Computed values

Within PBEsol on r2SCAN geometries, Ta on Zr's site in amorphous ZrB2 (mean over sites) (remark: not checked against measurements; a learned potential made the glass; sites were chosen for an easy hop of the host's atom) is found to have a hopping barrier to a neighbouring vacant Zr site of 2.21 eV.

The barium–zirconium complex (Ba(Hf)–Zr(Hf)) in monoclinic HfO2 (charge -1, spin 1/2, about C1 symmetry, nucleus: O with 3 Hf at 2.05 to 2.12 Å, 2.66 Å from the atom with the most spin) was studied in HSE06 (remark: this charge is never the stable one), where its smallest-magnitude principal value of the ¹⁷O hyperfine tensor equals -1.92 MHz, its ¹⁷O A-tensor eigenvalue of intermediate magnitude equals -2.05 MHz, its largest-magnitude principal value of the ¹⁷O hyperfine tensor equals -14.0 MHz and its core-polarisation term of the isotropic ¹⁷O HFCC equals 3.15 MHz.